DFT results

Task: estimate the LC-ωPBE-D3(BJ)/SMD//B3LYP-D4 with no outer waters result for the aqueous conversion of [MoCl(OH)3(H2O)2] (distorted octahedral, triplet) to [MoOCl(OH)(H2O)3] (octahedral, singlet) (atom balance closed with H2O(liq)) (remark: not checked against measurements).
Answer: standard Gibbs energy change (ΔG°, 25 °C) 38.2 kJ mol⁻¹

Q: What does ωB97M-V/C-PCM//B3LYP-D4 give for OH⁻-induced Si–Si cleavage of SiHF$_{2}$-SiH$_{3}$ in water (cluster model for Si) (3 additional explicit water molecules, 1 M etchant, associative mechanism) (remark: this method missed its lab check)?
A: The maximum Gibbs energy rise from the reactants or any minimum to a later transition state at 25 °C is 40.8 kJ mol⁻¹ and the common logarithm of the transition-state theory (TST) rate per bond per second in 1 molar etchant at 25 °C is 5.7.

Q: What does LDA on r2SCAN geometries give for the γ-line for a rigid shift of 1/6[11$\bar{2}$] on the (111) plane of cubic InAs [F$\bar{4}$3m] (slip between the narrowly spaced planes (glide set), 10×10²⁰ valence-band holes per cubic centimetre) (remark: not checked against measurements)?
A: The unstable stacking energy, atoms relaxed only perpendicular to the fault plane is 910 mJ/m² and the γ-surface energy at the full slip vector, atoms relaxed only perpendicular to the slip plane is 33.4 mJ/m².

Q: What does HSE give for a substitutional H on an O site in amorphous gallium zinc oxide (Ga/Zn = 1/5) (N = 3 sites, environment 2 Ga + 1 Zn, mean) (remark: a learned potential made the glass; not checked against measurements; the RPA puts such levels lower in energy; some of its traps are shallow in r2SCAN, and may ionise in a larger cell)?
A: The trap depth E$_{c}$ − E$_{t}$ (+1/-1) is -0.61 eV and the thermodynamic transition level ε(+1/-1) measured downwards from the CBM, after any downhill hop in each charge state is -0.71 eV.

Q: What does B2GP-PLYP-D3(BJ)//ωB97X-D3(BJ) give for the gas-phase dissociative electron attachment e⁻ + V(OiPr)2 → V(OiPr)⁻ + OiPr (remark: not checked against measurements)?
A: The thermodynamic threshold (T = 0 K) is 4.31 eV.

Task: estimate the scalar-relativistic r2SCAN result for an isolated neutral Al–Cd atom pair (unrestricted formalism, lowest electronic state obtained).
Answer: number of spin-up minus spin-down electrons with the atoms 0.5 Å apart 1, number of spin-up minus spin-down electrons with the atoms 0.6 Å apart 1, number of spin-up minus spin-down electrons with the atoms 0.7 Å apart 1, number of spin-up minus spin-down electrons with the atoms 0.8 Å apart 3, number of spin-up minus spin-down electrons with the atoms 0.9 Å apart 3 and number of spin-up minus spin-down electrons with the atoms 1 Å apart 3

Task: estimate the r2SCAN+rVV10 result for a 4-atom Cu cluster on TiN(111), with a full layer of F in the places of the next N (lowest heaped or upright form) (remark: an idealized termination).
Answer: shortest Cu-Cu bond length in the cluster 2.23 Å, minimum distance to surface F atoms 2.04 Å, Bader net charge on the supported cluster (positive = electron-deficient) 0.18 e, m$_{s}$ of the cluster (Hirshfeld, net) 0.0 μB and cluster adhesion energy referenced to the unrelaxed gas-phase cluster in its supported shape (positive means bound) 0.76 eV

Task: estimate the r2SCAN+rVV10 result for the reaction 1/2 H2(g) → H(surface) on rearranged form of bare C54-TiSi2(001), after adsorbing 3.8 H per nm² (1.57 nm² cell) (remark: not checked against measurements).
Answer: average reaction energy from zero to this coverage -0.22 eV and avg. reaction energy, initial coverage 0.6 nm⁻², final coverage as stated -0.19 eV